DFT results

| crystal | symmetry | theory | result |
|---|---|---|---|
| Zr-Ga compound Zr₃Ga₅ | Cmcm, No. 63 | r2SCAN meta-GGA | formation energy -0.67 eV/atom |
| copper manganese oxide CuMnO₃ | P-1, No. 2 | r2SCAN+U | elastic constant (C45) 5.7 GPa; elastic constant (C46) -7.1 GPa; elastic constant (C56) -1.5 GPa |